| Compound | Symmetry | Method | Result |
|---|---|---|---|
| potassium dinitramide (KN3O4) | P2_1/c, No. 14 | r2SCAN | 3p-projected electron count per K site in the occupied bands 6.0; mean energy of the filled potassium 3p states measured from the valence band edge -10.80 eV; 2p-projected electron count per N site in the occupied bands 2.2; mean energy of the filled nitrogen 2p states measured from the valence band edge -5.00 eV; 2p-projected electron count per O site in the occupied bands 4.4; mean energy of the filled oxygen 2p states measured from the valence band edge -2.72 eV |
| Ni3SrZn6 | R3m, No. 160 | r2SCAN | 3d-projected electron count per Ni site in the occupied bands 9.1; E_F-referenced center of mass of the occupied Ni 3d partial DOS -1.54 eV; 3d-projected electron count per Zn site in the occupied bands 10; E_F-referenced center of mass of the occupied Zn 3d partial DOS -7.41 eV |
| ordered Zr0.5Ti1.5Pd | P4mm, No. 99 | r2SCAN | 4d-projected electron count per Zr site in the occupied bands 3.2; E_F-referenced center of mass of the occupied Zr 4d partial DOS -1.55 eV; 3d-projected electron count per Ti site in the occupied bands 2.8; E_F-referenced center of mass of the occupied Ti 3d partial DOS -1.50 eV; 4d-projected electron count per Pd site in the occupied bands 9.2; E_F-referenced center of mass of the occupied Pd 4d partial DOS -3.90 eV |
| Bi3FO4 | R-3m, No. 166 | r2SCAN | 6s-projected electron count per Bi site in the occupied bands 1.8; mean energy of the filled bismuth 6s states measured from the valence band edge -8.28 eV; 6p-projected electron count per Bi site in the occupied bands 1.3; mean energy of the filled bismuth 6p states measured from the valence band edge -3.72 eV; 2p-projected electron count per O site in the occupied bands 5.0; mean energy of the filled oxygen 2p states measured from the valence band edge -2.51 eV |
| BiF5N2 | Immm, No. 71 | r2SCAN+rVV10 | 2p-projected electron count per F site in the occupied bands 5.5; mean energy of the filled fluorine 2p states measured from the valence band edge -1.26 eV |
| Ag4AlZn4 | I4/mmm, No. 139 | r2SCAN | 4d-projected electron count per Ag site in the occupied bands 9.8; E_F-referenced center of mass of the occupied Ag 4d partial DOS -5.65 eV; 3d-projected electron count per Zn site in the occupied bands 10; E_F-referenced center of mass of the occupied Zn 3d partial DOS -7.94 eV; 3p-projected electron count per Al site in the occupied bands 3.0; E_F-referenced center of mass of the occupied Al 3p partial DOS -3.92 eV |
| EuLi2Se4Si | I-42m, No. 121 | r2SCAN | 5d-projected electron count per Eu site in the occupied bands 1.3; 4f-projected electron count per Eu site in the occupied bands 7.0; mean energy of the filled europium 4f states measured from the valence band edge -0.04 eV; 3p-projected electron count per Si site in the occupied bands 2.3; 4p-projected electron count per Se site in the occupied bands 4.8; mean energy of the filled selenium 4p states measured from the valence band edge -3.73 eV |
| C8H18MnN16O6 | P-1, No. 2 | r2SCAN+rVV10 | 2p-projected electron count per N site in the occupied bands 2.9; mean energy of the filled nitrogen 2p states measured from the valence band edge -5.16 eV; 1s-projected electron count per H site in the occupied bands 0.4; mean energy of the filled hydrogen 1s states measured from the valence band edge -8.11 eV |
| Ca8CdTl2 | C2/m, No. 12 | r2SCAN | 4d-projected electron count per Cd site in the occupied bands 10; E_F-referenced center of mass of the occupied Cd 4d partial DOS -8.70 eV; 6s-projected electron count per Tl site in the occupied bands 1.7; E_F-referenced center of mass of the occupied Tl 6s partial DOS -6.60 eV; 6p-projected electron count per Tl site in the occupied bands 4.0; E_F-referenced center of mass of the occupied Tl 6p partial DOS -1.14 eV |
| Bi2Cl2Se | C2/m, No. 12 | r2SCAN+rVV10 | 6s-projected electron count per Bi site in the occupied bands 2.0; mean energy of the filled bismuth 6s states measured from the valence band edge -10.51 eV; 6p-projected electron count per Bi site in the occupied bands 2.4; 4p-projected electron count per Se site in the occupied bands 4.5; mean energy of the filled selenium 4p states measured from the valence band edge -3.00 eV; 3p-projected electron count per Cl site in the occupied bands 5.5 |
| GaTi12Zn3 | P4/mmm, No. 123 | r2SCAN | 4p-projected electron count per Ga site in the occupied bands 2.8; E_F-referenced center of mass of the occupied Ga 4p partial DOS -2.57 eV |
| AsAuPd5 | P4/mmm, No. 123 | r2SCAN | 4p-projected electron count per As site in the occupied bands 3.3; E_F-referenced center of mass of the occupied As 4p partial DOS -5.32 eV |
| NaP3Sn3 | Pmc2_1, No. 26 | r2SCAN+rVV10 | 5s-projected electron count per Sn site in the occupied bands 1.4; mean energy of the filled tin 5s states measured from the valence band edge -6.95 eV; 5p-projected electron count per Sn site in the occupied bands 2.3; 3p-projected electron count per P site in the occupied bands 3.8; mean energy of the filled phosphorus 3p states measured from the valence band edge -2.57 eV |
| K2Cm2Ti3O10 | I4/mmm | r2SCAN | 3d-projected electron count per Ti site in the occupied bands 2.0; mean energy of the filled titanium 3d states measured from the valence band edge -3.40 eV; 2p-projected electron count per O site in the occupied bands 4.9; mean energy of the filled oxygen 2p states measured from the valence band edge -2.46 eV |
| Ca2INiO6 | P2_1/c, No. 14 | r2SCAN+U | 3d-projected electron count per Ni site in the occupied bands 8.2; E_F-referenced center of mass of the occupied Ni 3d partial DOS -3.98 eV; 5p-projected electron count per I site in the occupied bands 1.8; E_F-referenced center of mass of the occupied I 5p partial DOS -8.01 eV; 2p-projected electron count per O site in the occupied bands 5.1; E_F-referenced center of mass of the occupied O 2p partial DOS -4.06 eV |
| MnTe4V | P2/m, No. 10 | r2SCAN+rVV10 | 5p-projected electron count per Te site in the occupied bands 4.4; E_F-referenced center of mass of the occupied Te 5p partial DOS -2.72 eV |
| Cr2Ni9Sn | P4/mmm, No. 123 | r2SCAN | 5p-projected electron count per Sn site in the occupied bands 3.0; E_F-referenced center of mass of the occupied Sn 5p partial DOS -4.70 eV |
| Au3In2Pd2 | C2/m, No. 12 | r2SCAN | 5p-projected electron count per In site in the occupied bands 2.2; E_F-referenced center of mass of the occupied In 5p partial DOS -4.11 eV |
| NaLaS2 | R-3m | r2SCAN+rVV10 | 5d-projected electron count per La site in the occupied bands 1.8; 4f-projected electron count per La site in the occupied bands 0.2; mean energy of the filled lanthanum 4f states measured from the valence band edge -0.66 eV; 3p-projected electron count per S site in the occupied bands 4.9; mean energy of the filled sulfur 3p states measured from the valence band edge -1.10 eV |
| H4PdRb2 | P4_2/mnm, No. 136 | r2SCAN | 4p-projected electron count per Rb site in the occupied bands 6.0; mean energy of the filled rubidium 4p states measured from the valence band edge -9.99 eV; 4d-projected electron count per Pd site in the occupied bands 9.3; mean energy of the filled palladium 4d states measured from the valence band edge -1.10 eV; 1s-projected electron count per H site in the occupied bands 1.3; mean energy of the filled hydrogen 1s states measured from the valence band edge -1.65 eV |
| Ba3FeNb2O9 | C2/m | r2SCAN+U | 2p-projected electron count per O site in the occupied bands 5.0; mean energy of the filled oxygen 2p states measured from the valence band edge -3.62 eV |
| Ga4Pd6Y | P-6m2, No. 187 | r2SCAN | 4d-projected electron count per Y site in the occupied bands 1.8; E_F-referenced center of mass of the occupied Y 4d partial DOS -2.66 eV; 4d-projected electron count per Pd site in the occupied bands 9.3; E_F-referenced center of mass of the occupied Pd 4d partial DOS -3.38 eV; 4s-projected electron count per Ga site in the occupied bands 1.2; E_F-referenced center of mass of the occupied Ga 4s partial DOS -6.92 eV |
| Br6CsInK2 | R3, No. 146 | r2SCAN+rVV10 | 5p-projected electron count per Cs site in the occupied bands 6.0; mean energy of the filled cesium 5p states measured from the valence band edge -6.50 eV; 3p-projected electron count per K site in the occupied bands 6.0; mean energy of the filled potassium 3p states measured from the valence band edge -11.72 eV; 5s-projected electron count per In site in the occupied bands 0.9; mean energy of the filled indium 5s states measured from the valence band edge -5.09 eV |
| Fe4GeO8 | C2/m, No. 12 | r2SCAN+U | 3d-projected electron count per Fe site in the occupied bands 5.7; mean energy of the filled iron 3d states measured from the valence band edge -5.44 eV; 4s-projected electron count per Ge site in the occupied bands 0.6; mean energy of the filled germanium 4s states measured from the valence band edge -7.85 eV; 4p-projected electron count per Ge site in the occupied bands 0.9; mean energy of the filled germanium 4p states measured from the valence band edge -4.73 eV |